First-principles data

(110) Co2Pt surface in No. 139, 9.3 Å thick | LDA (remark: doubtful: it includes the strain energy of another functional's geometry) | specific surface energy 2.79 J m⁻²
PtNi3Si5 in No. 156, neutral point defect V_Ni (next to 4 Si), 36-atom supercell, referenced to the pure elements | HSE06 (remark: doubtful: it includes the strain energy of another functional's geometry) | formation energy E_f 0.54 eV